Calculated properties

Compound, Symmetry, Method, K_0 [GPa]
tetragonal AgMg2GaS4 (silver magnesium gallium sulfide), I-42m, PET-OMat-S (machine-learned potential), 57
monoclinic Cu2HfSe3 (copper hafnium selenide), C2/m, PBEsol, 56